Simulation summary

compound, space group, case, functional, remark, result
monoclinic Bi2Se2Te, Pm, -, rVV10, -, bulk modulus 35 GPa
trigonal Al6ScBN8, P3m1, -, r2SCAN, -, lattice constant a 3.095 Å; lattice constant c 19.98 Å; density 3.305 g/cm³; mean distance to the nearest neighbour 1.841 Å
trigonal Ni2Co5Si2Ge2, P3m1, "under uniaxial strain of +2% in the [11-20] direction, other dimensions fixed", PBEsol, -, "density of states within about 0.4 eV of the Fermi level 0.938 states/eV per atom; spin polarisation near the Fermi level -9.17 %; largest spin moment on one atom 0.328 μB; uniaxial stress, positive in tension 6.098 GPa"
Au2CdZn, I4/mmm, -, HSE06, doubtful: it includes the strain energy of another functional's geometry, energy relative to the P4/mmm structure 49.68 meV/atom
monoclinic TaLuSe4, P2/c, -, PBEsol, -, hole mass (harmonic mean over directions) 0.255 m_e; median energy of the optical transitions 2.514 eV
W2CoNiAl4, P4/mmm, -, MACE-MPA-0 (machine-learned potential), -, bulk modulus 193 GPa
tetragonal MnNaKH6, P42/mmc, -, PBEsol, -, bulk modulus 19 GPa
orthorhombic SnHgLi2S2Te2, Fmm2, -, PBEsol, doubtful: it relaxed to a cell whose proportions differ from the given one's by over 8%, volume 26.7 Å³/atom
trigonal ordered SnS1.5Te0.5, P3m1, -, vdW-DF3-opt2, -, density of states within about 0.2 eV of the Fermi level 0.313 states/eV per atom
tetragonal Al4Fe5Si, P4/mmm, -, PET-OMat-S (machine-learned potential), -, lowest optical phonon at the zone centre (negative if imaginary) 105.5 cm⁻¹
GeSnSTe, P4/mmm, at 2 GPa, MACE-MPA-0 (machine-learned potential), -, volume 25.6 Å³/atom
tetragonal SnNiPd2, P4/nmm, -, vdW-DF-C09, -, volume 14.8 Å³/atom
RuFe2ZnC, P4/mmm, -, MACE-MPA-0 (machine-learned potential), -, volume 11.7 Å³/atom
tetragonal FeCaSrGeO6, P42/mmc, -, PBEsol, doubtful, spin polarisation near the Fermi level -33.15 %
C12H4P2Se2, P-1, at 4 GPa, HSE06+D3, -, volume 12.0 Å³/atom
AgFe2SbTe4, Aem2, -, PBEsol, -, volume 29.0 Å³/atom